First-principles data

With r²SCAN, we obtain for tetragonal spinel Mn<sub>2</sub>ZnO<sub>4</sub> a net spin moment of 0.00 μB/atom.